Simulation summary

Calculations on P on the Te site (PTe) in WC-type ZrTe (1 in 18) with rMS-RPBEl yield an average DOS within approximately ±0.4 eV of the Fermi level of 0.321 states/eV per atom.

Calculations on monoclinic Sc$_{5}$GeSe$_{5}$ (space group C2/m, No. 12) with DFT-PBEsol yield an average DOS within approximately ±0.4 eV of the Fermi level of 0.233 states/eV per atom, a G$_{Hill}$ of 49.33 GPa, a VRH Young's modulus of 120.9 GPa, a Poisson's ratio (Voigt–Reuss–Hill average) of 0.225, a polycrystalline P-wave velocity of 5.314 km/s and an aggregate shear-wave velocity V$_{S}$ of 3.166 km/s.

Calculations on the (100) surface of CaMg2Cu4 (space group I4/mmm) (16.4 Å film) with DFT-HSE06 yield an average DOS within approximately ±0.2 eV of the Fermi level of 0.329 states/eV per atom.

With DFT-r2SCAN, we obtain for orthorhombic ZrIrSi (space group Pnma, No. 62) an enthalpy of formation of -1.20 eV/atom.

Calculations on neutral Pt on the Sn site (PtSn) in tetragonal MgPt$_{6}$Sn (space group P4/mmm, No. 123) (32-atom cell) with DFT-HSE06 yield an average DOS within approximately ±0.4 eV of the Fermi level of 0.637 states/eV per atom.

With EAM (force field), we obtain for tetragonal ZrPd$_{3}$ (space group I4/mmm, No. 139) (remark: without LO-TO splitting) a highest optical phonon frequency at Γ of 213 cm-1.

Calculations on K4Ca4As3P (space group I4mm) with MACE-MPA-0 (machine-learned potential) yield an aggregate shear-wave velocity V$_{S}$ of 2.090 km/s and a Debye temperature Θ$_{D}$ from the average sound velocity of 218.1 K.

Calculations on trigonal Pb$_{2}$SnSeTe$_{2}$ (space group P3m1, No. 156) with optB86b-vdW yield a m$_{e}$* of 0.12 m_0.

Calculations on tetragonal Sr$_{2}$AgSbO$_{6}$ (space group I4/m, No. 87) with DFT-PBEsol yield an enthalpy of formation of -1.79 eV/atom.

Calculations on tetragonal SrMnSb$_{2}$ (space group P4/nmm, No. 129) with DFT-PBEsol (remark: not the ground state) yield a volume per atom of 26.1 A^3/atom.

Calculations on a neutral Se vacancy (VSe) (site 3 of 7) in a sheet of Hf$_{2}$Ti$_{2}$Se$_{7}$Te (36-atom cell) with DFT-PBEsol yield an average DOS within approximately ±0.4 eV of the Fermi level of 0.380 states/eV per atom.

With DFT-HSE06, we obtain for neutral interstitial S ($\mathrm{S_{i}}$) in tetragonal CdZnS$_{2}$ (space group P$\bar{4}$m2, No. 115) (32-atom cell) a theoretical widest band gap in the vicinity of the Fermi level of 2.269 eV and a theoretical electronic gap between occupied and empty levels of 2.269 eV.

Calculations on tetragonal In$_{3}$O$_{4}$ (space group I4$_{1}$/amd, No. 141) with rSCAN yield an average DOS within approximately ±0.4 eV of the Fermi level of 0.192 states/eV per atom.

With DFT-HSE06, we obtain for a neutral Sr vacancy in SrAgO2 (space group P4/mmm) (32-atom cell) an average DOS within approximately ±0.4 eV of the Fermi level of 0.172 states/eV per atom.

Calculations on Sr8SiGe3O16 (space group P1) with SevenNet-0+D3(BJ) (machine-learned potential) yield a bulk elastic modulus of 83 GPa.

With DFT-HSE06, we obtain for a neutral P vacancy (VP) (site 8 of 8) in monoclinic Ta$_{3}$W$_{2}$Mo$_{3}$P$_{8}$ (space group Pm, No. 6) (32-atom cell) an average DOS within approximately ±0.4 eV of the Fermi level of 0.365 states/eV per atom.

With optB88-vdW, we obtain for orthorhombic Ba$_{6}$Au$_{3}$Sb$_{2}$As (space group Immm, No. 71) (remark: doubtful) a m$_{e}$* of 0.14 m_0.

With DFT (LDA), we obtain for Sb on the Sn site (SbSn) (site 1 of 8) in trigonal AuCuSn$_{2}$ (space group P3m1, No. 156) (1 in 24) (remark: doubtful: it includes the strain energy of another functional's geometry) a substitution energy E$_{sub}$ of 0.31 eV.

Calculations on neutral Cu on the Ni site ($\mathrm{Cu_{Ni}}$) in tetragonal V$_{2}$NiCu (space group P4/mmm, No. 123) (36-atom cell, from the pure elements) with DFT-HSE06 (remark: doubtful: it includes the strain energy of another functional's geometry) yield an E$_{form}$ of 0.59 eV.

With DFT (LDA), we obtain for tetragonal Ti$_{2}$Au$_{2}$AlTl (space group P$\bar{4}$m2, No. 115) a theoretical band gap of 0.49 eV.

Calculations on TaWAs2 (space group Amm2) with TPSS yield an average DOS within approximately ±0.4 eV of the Fermi level of 0.565 states/eV per atom.

With DFT-HSE06, we obtain for a (100) slab of tetragonal AgAl$_{3}$ (space group P4/nmm, No. 129) (5.7 Å film) a theoretical band gap of 0.00 eV.

With DFT-PBEsol, we obtain for a (311) slab of fcc Pt (5.9 Å film) a work function of 6.00 eV. Experiment gives Pt (Fm-3m) a work function of 5.64 eV (polycrystal, photoelectric effect).

Calculations on the (11-20) surface plane of RbK2I3 (rubidium potassium iodide) (space group P-3m1) (12.6 Å thick film) with DFT-HSE06 yield an electron affinity of 1.59 eV.